DFT results

## the reaction Ir(CH2CHCHCH2)(Cp)* → Ir(CH2CHCCH2)(Cp)* + H* on Ir(111) precovered with 5.6 CO per nm², 1.61 nm² cell
harmonic transition-state theory on RPBE//rev-vdW-DF2 results
remark: the barrier may be too low, as DFT didn't follow the whole path; any barrier to entering the layer is left out; the saddle is mainly another motion than the bond's breaking; may be too fast, as any rise to the separated fragments isn't counted
log10 of the reactive sticking coefficient at 300 °C, neglecting site blocking by the layer: -15.4

## the reaction MoH2Cp2* → MoHCp2* + H* on Mo(321) precovered with 10.8 O per nm², 1.67 nm² cell
harmonic transition-state theory on r2SCAN+rVV10//rev-vdW-DF2 results
remark: the same calculation in rev-vdW-DF2 missed its lab check on clean surfaces' barriers; no saddle, as the path falls straight to the products; may be too fast, as any rise to the separated fragments isn't counted
log10 of the reactive sticking coefficient at 300 °C, neglecting site blocking by the layer: 0.0

## reaction Co(iPr-amd)2* → Co(iPr-amd)* + iPr-amd* on Si-terminated CoSi2(111) precovered with 5.4 Cl per nm², 1.49 nm² cell, iPr-amd: N,N'-diisopropylacetamidinate
harmonic transition-state theory on optB88-vdW//rev-vdW-DF2 results
remark: the same calculation in rev-vdW-DF2 missed its lab check on clean surfaces' barriers; a lower path may have been missed; may be too fast, as any rise to the separated fragments isn't counted
log10 of the reactive sticking coefficient at 300 °C, neglecting site blocking by the layer: -3.8

## the reaction CH3OH* → CH3O* + H* on Rh(211) precovered with 5.6 Cl per nm², 1.07 nm² cell
harmonic transition-state theory on optB88-vdW//rev-vdW-DF2 results
remark: the same calculation in rev-vdW-DF2 missed its lab check on clean surfaces' barriers; any barrier to entering the layer is left out
log10 of the reactive sticking coefficient at 300 °C, neglecting site blocking by the layer: -3.8